First-principles data

We ran r²SCAN+rVV10 on a top Zr atom (originally bonded to 6 F; already out on the surface, 6.4 Å from its lattice site) carrying 2 CH3COO (the surface has 2 F fewer) on surface-fluorinated monoclinic ZrO2(-111) (F coverage: 18.0 atoms/nm²) (in a rebuilt form of the surface, 1.33 nm² cell) (remark: the surface has many rebuilt forms, and lower ones may exist; the surface is metastable, as it has a lower form) and found that its Bader charge of the Zr atom is 2.77 e, its total net charge on the ligands (Bader) is -1.27 e, its Δz of the Zr atom (positive outward) is -1.39 Å, its smallest bond length linking the zirconium atom to the surface is 2.08 Å and its CN of Zr to the surface (remaining bonds, excluding ligands) is 3.